Computed values

Pd3Te2(010)/titanium carbide (100) | r2SCAN+rVV10 | ideal work of separation 1.87 J/m2 | shortest nearest-neighbour distance across the interface 2.04 Å | contact potential difference V_CPD 0.08 eV
Pm-3m TiIr3(110) on P-4m2 HgCdTe2(100) [zincblende (110)] | r2SCAN+rVV10 (remark: this method failed a lab check: work of separation) | ideal work of separation 2.17 J/m2